Calculated properties

LAK run on substitutional Cl on the O site in a W(110)/monoclinic HfO2(010)/W(110) stack with 5.6 excess O atoms per nm², site coordinated to 2 Hf and 2 W, 2.1 Å from the electrode's surface plane at interface 1, 9.4×10¹³ cm⁻² (remark: one site in one model; the defect moves or rebonds away from this site; includes another atom's leaving its site; includes a wider rearrangement of the stack; only its sign was checked against measurements) finished: ΔΦB,n (> 0 when the effective work function increases) = -0.27 eV
PBEsol run on Si_Hf in the TaN(001)–m-HfO2(001)–TaN(001) capacitor stack, site coordinated to 1 N and 6 O, 2.5 Å from the electrode's surface plane at interface 1, 7.5×10¹³ cm⁻² (remark: one site in one model; includes a wider rearrangement of the stack; only its sign was checked against measurements) finished: ΔΦB,n (> 0 when the effective work function increases) = 0.05 eV
HSE06 run on interstitial H in a stack of orthorhombic Hf0.5Zr0.5O2 between W(001) electrodes, 3.0 Å inside the electrode from interface 1, 7.5×10¹³ per cm² (remark: one site in one model; only its sign was checked against measurements) finished: ΔΦB,n (> 0 when the effective work function increases) = 0.00 eV
PBEsol run on oxygen interstitial in a TiN(001)/amorphous ZrO2/TiN(001) sandwich with 5.2 additional oxygen atoms per nm², interface #2, 1.7 Å from the electrode's outermost atomic layer, 8.6×10¹³/cm² (remark: one site in one model; includes a wider rearrangement of the stack; only its sign was checked against measurements) finished: ΔΦB,n (> 0 when the effective work function increases) = 0.19 eV
r²SCAN run on oxygen vacancy in TiN(001)/m-HfO2(010)/TiN(001) stack with 7.5 extra O atoms per nm², site coordinated to 2 Hf and 1 Ti, 2.1 Å from the electrode's surface plane at interface 2, 9.4×10¹³ cm⁻² (remark: one site in one model; includes a wider rearrangement of the stack; only its sign was checked against measurements) finished: ΔΦB,n (> 0 when the effective work function increases) = -0.11 eV
r²SCAN run on F on O's site in a stack of orthorhombic Hf0.5Zr0.5O2 between TiN(111) electrodes, 1.4 Å from the electrode's outer plane at interface 2, at a site bonded to 2 Hf + 3 Ti, 6.3×10¹³ per cm² (remark: one site in one model; the defect moves or rebonds away from this site; the oxide holds a little charge at the Fermi level; only its sign was checked against measurements) finished: ΔΦB,n (> 0 when the effective work function increases) = -0.01 eV
LAK run on Ti3AlC(001)/m-HfO2(001)/Ti3AlC(001) stack with an interstitial F, interface #1, 2.0 Å from the electrode's outermost atomic layer, 7.5×10¹³/cm² (remark: one site in one model; only its sign was checked against measurements) finished: ΔΦB,n (> 0 when the effective work function increases) = 0.03 eV
r²SCAN run on V_O in a TiN(001)-electrode stack of amorphous Al2O3, interface #1, 3.8 Å from the electrode's outermost atomic layer, in amorphous Al2O3, CN = 3 (Al), 8.6×10¹³/cm² (remark: one site in one model; includes a wider rearrangement of the stack; another form of the defect shifts it differently; only its sign was checked against measurements) finished: ΔΦB,n (> 0 when the effective work function increases) = 1.07 eV